Zn at the coincidence interface of Cu(111) with two sheets of graphene, substituting on the most open Cu site, one solute atom per 0.66 nm², matched at 12:13 surface cells, rotated by 16.1°, graphene strained by -1.5% and -1.5% by r2SCAN+rVV10 (remark: not checked against measurements; an idealized interface, with no sites tried inside the graphene) => energy change on moving the solute from a substitutional site in bulk Cu to the segregation site -0.19 eV
pseudomorphic Au on W(100) by PBEsol (remark: the same calculation in r2SCAN+rVV10 missed its lab check on wetting) => layer 1 addition energy per atom, relative to the equilibrium bulk metal (negative: wets) -0.93 eV, ΔE per atom for adding monolayer 2 from unstrained bulk metal -0.05 eV, ΔE per atom for adding monolayer 3 from unstrained bulk metal 0.02 eV, surface energy change Δγ at 1 ML, with the film metal referenced to its bulk -1.50 J m⁻², mean adatom binding energy in the first ML, gas-phase atom reference (positive = bound) 4.66 eV, energy per atom for the first ML to go subsurface, under the outermost substrate layer 2.75 eV
Al(CH$_{3}$)Cl$_{2}$(ads) → Al(CH$_{3}$)Cl(ads) + Cl(ads) on Al-terminated Al$_{3}$Ti(110) by r2SCAN+rVV10//rev-vdW-DF2 (remark: this method puts whole depositions too far uphill) => reaction energy E$_{rxn}$, non-interacting separate adsorbates 0.23 eV
SiCl$_{4}$ adsorbed on hydroxylated α-Al$_{2}$O$_{3}$(0001), with 5.1 terminal OH and 5.1 bridging OH per nm², coverage 0.73 per nm², intact by rev-vdW-DF2//r2SCAN+rVV10 (remark: not checked against measurements; at best metastable, as a reacted form is lower in r2SCAN+rVV10) => adsorption energy E$_{ads}$ (negative = exothermic) -0.27 eV
reduced-density amorphous InGaZnO$_{4}$ (ρ = 4.75 g cm⁻³), O atom (bonded to 3 In and 1 Zn; 2.72 Å from the defect) at an O vacancy (charge 0; the missing O was bonded to 1 In, 2 Ga and 1 Zn; nearest metals Ga at 1.6 Å, In at 2.1 Å, Ga at 2.2 Å, Zn at 2.5 Å and Ga at 2.9 Å) by LAK on r2SCAN geometries (remark: such values missed their lab check; a learned potential made the glass) => oxygen-17 quadrupolar coupling C_Q 1.68 MHz
Si-rich a-SiN:H with 13 at.% H (Si$_{52}$N$_{56}$H$_{16}$ model), reaction Si-N + HF → Si-F + H-N of one molecule with one Si-N bond, lowest found in a search over such bonds by PBE0-D3(BJ) on r2SCAN+rVV10 geometries (remark: barely checked against measurements; the glass is a bond-switching model; probably about 0.2 eV too low, to judge by coupled cluster on molecules; the molecule may have easier ways to react; the attacked bond doesn't fully break) => reaction barrier measured from the free molecule and the empty glass -0.24 eV
reaction between H$_{2}$O$_{2}$ and In(OH)$_{2}$(OGa(OH)$_{2}$(H$_{2}$O))(H$_{2}$O) in water yielding In(OH)$_{2}$(OOH)(H$_{2}$O) and Ga(OH)$_{3}$(H$_{2}$O), undissociated molecules at 1 mol/L in pure water, no explicit solvent by ωB97M-V/SMD//B3LYP-D4 (remark: checked against only a few measurements) => free energy of reaction ΔG$_{r}$ (T = 25 °C) 46.4 kJ mol⁻¹, E$_{el}$(products) − E$_{el}$(reactants) 67.2 kJ mol⁻¹
PTa$_{2}$ (space group Pnnm) by rev-vdW-DF2 (remark: not checked against measurements) => ΔH$_{f}$ (from solid Ta and black phosphorus) -0.75 eV per atom
SiO$_{2}$(101) (α-cristobalite, 4.9 single silanols/nm²), band of the bend of OH bonded to Hf (2 modes per cell) at the reacting site after the step Hf-O-H* + SiH3(NiPr2) → Hf-O-SiH3* + HNiPr2 (earlier: HfCl4 binds at O-H and loses Cl as HCl, then H2O replaces the grafted group's Cl with OH, releasing HCl (three times)), 1.6 nm² cell by r2SCAN+rVV10 (remark: such values missed their lab check in r2SCAN+rVV10; the product may have lower forms; less sure, as it couples to atoms that were held) => mean harmonic wavenumber weighted by IR intensity 639 cm^-1, vibrational wavenumber in the harmonic approximation with hydrogen exchanged for deuterium 478 cm^-1
a-TiO$_{2}$ with a surface OH coverage of 4.1 per nm², reaction O-H* + TiCl4 → O-TiCl3* + HCl, 1.46 nm² cell by r2SCAN+rVV10 (remark: one patch of a glass that a learned potential made) => newly formed Ti-O bond length in the product 2.01 Å
Si(100)-2×1:Cl, with a single Cl on every dimer atom, reaction Ge2H6 → GeH2(GeH3)* + H* (opening one of the surface's Si-Si bonds), 1.18 nm² cell by r2SCAN+rVV10 (remark: this method missed its lab check on barriers; a lower path may exist) => activation barrier from the adsorbed state 2.14 eV, apparent barrier (transition state vs. separated reactants) 1.89 eV
a-HfO$_{2}$ with a surface OH coverage of 6.7 per nm², reaction O-H* + Hf(MeCp)2Me(OMe) → O-Hf(MeCp)2(OMe)* + CH4 (Hf(MeCp)2Me(OMe) = methoxo(methyl)bis(methylcyclopentadienyl)hafnium) at a full inhibitor layer of acetylacetone (enol) (bound by Hacac + OH* → C5H7O2* + H2O; 3.3 per nm²), 1.19 nm² cell by ωB97M-V//r2SCAN+rVV10 (remark: not checked against measurements; a higher saddle may lie on the way; a spectator ligand has slipped on or left its metal; a surface atom is drawn up, over an unknown barrier; an unconfirmed saddle; one patch of a glass that a learned potential made) => apparent barrier (transition state vs. separated reactants) 2.18 eV, activation barrier from the adsorbed state 3.04 eV, ΔE$_{TS}$, inhibited minus uninhibited surface, each at its best site 2.67 eV